Computed values

Q: What does LAK on r²SCAN geometries give for a Ga atom (bonded to 4 O at 1.78 to 1.91 Å) in low-density amorphous InGaZnO4 (4.75 g/cm³) (melt-quench model no. 7, without defects) (remark: such values missed their lab check; a learned potential made the glass; the sign means little, as η is near 1)?
A: The C_Q(⁷¹Ga) is 20.2 MHz.